First-principles data

| Formula | Space group | Theory | Remark | Excess enthalpy over a mechanical mixture of P21/m CsHgBrI$_2$ and P21/m CsHgBrCl$_2$ [meV per atom] |
|---|---|---|---|---|
| CsHgBrICl | P21/m | LDA | doubtful: it includes the strain energy of another functional's geometry | -1.974 |